First-principles data

EuCu$_2$Si$_2$ (space group I4/mmm) (at 16 GPa) was studied in PBEsol, where its optical reflectivity at a wavelength of 589 nm equals 44.11 %, its optical constant n at 589 nm equals 2.728, its extinction coefficient at 589 nm equals 2.372, its optical constant n at 193 nm equals 1.779 and its extinction coefficient at 193 nm equals 2.164.